According to PBEsol, MgZnAsF (P3m1, #156) (at 2 GPa) has an a of 4.481 angstrom, a c-axis lattice parameter of 4.481 angstrom, a density of 3.912 g/cc, a mean nearest-neighbor separation of 2.152 angstrom, a shortest F–neighbor distance in the first coordination shell of 2.068 angstrom and a longest center-to-vertex distance in the F coordination polyhedron of 2.068 angstrom.
At the r²SCAN level, Ta2O5 (Pmm2) (-0.5% uniaxial strain along [001]) shows an a of 3.842 angstrom, a b of 7.356 angstrom, a c-axis lattice parameter of 6.167 angstrom, a density of 8.420 g/cc, a mean nearest-neighbor separation of 1.937 angstrom and a shortest Ta–neighbor distance in the first coordination shell of 1.919 angstrom. Experimentally, unstrained Ta2O5 (phase not stated) has a density of 8.2 g/cm³ (given as specific gravity).
According to PBE+D3(BJ), W2MoReTe8 (Pm, #6) has an a of 6.295 angstrom, a b of 3.446 angstrom, a c-axis lattice parameter of 13.61 angstrom, a density of 9.434 g/cc, a mean nearest-neighbor separation of 2.718 angstrom and a lattice angle β of the conventional cell of 94.98 °.
At the PBEsol level, Ti3Co3Ge2Si (P-6, #174) shows an a of 6.034 angstrom, a c-axis lattice parameter of 3.724 angstrom, a density of 6.982 g/cc and a mean nearest-neighbor separation of 2.397 angstrom.